DFT results

Compound & Symmetry & Theory & ΔE$_f$ [eV per atom] \\
\hline
Ce$_6$Si$_4$S$_{17}$ & No. 2 & r2SCAN+rVV10 & -1.72 \\